Formula & System & Functional & Remark & log10 of the rate per vacant site in s⁻¹ for barrier crossing from the gas phase, 1 Torr and 25 °C & log10 of the rate per vacant site in s⁻¹ for barrier crossing from the gas phase, 1 Torr and 250 °C & log10 of the rate per vacant site in s⁻¹ for barrier crossing from the gas phase, 1 Torr and 600 °C \\
\hline
a-SiO2 surface, F surface density 4.1 nm⁻² & etch step (*O)2SiF2 + Cl(g) → (*O)SiClF2 + *O• (Cl• breaking the Si-O back bond, from the Si side), initial first coordination shell of one Si: F at 1.56, 1.58 Å and O at 1.60, 1.61 Å, in-plane cell area 1.45 nm² & transition-state theory on HSE06-D3(BJ)//r²SCAN+rVV10 & this method missed its lab check on barriers; a lower path may exist; one patch of a glass that a learned potential made; one site of one small amorphous model; semilocal DFT tends to lower or remove radicals' barriers; the surface is metastable, as it has a lower form; without the halogen atom's spin-orbit coupling & -22.9 & -11.2 & -4.9 \\